Calculated properties

formula, case, method, remark, average ΔE of reaction over the coverage range from zero to the present coverage [eV]
"TiSi2(C54)(001), rearranged from the bare surface, at 3.8 adsorbed N per nm²", "reaction NH3(g) → N(surface) + 3/2 H2(g), 1.57 nm² cell", RPBE//r2SCAN+rVV10, "not checked against measurements; a rebuilt layer, which a real surface needn't reach", -0.25
Ge(111) terminated with 1 ML Cl (one per top Ge atom) and carrying an extra 6.4 Cl/nm², "reaction HCl(g) → Cl(surface) + 1/2 H2(g), 1.25 nm² cell", r2SCAN+rVV10, "this method missed its lab check on metals; a rebuilt layer, which a real surface needn't reach", -0.13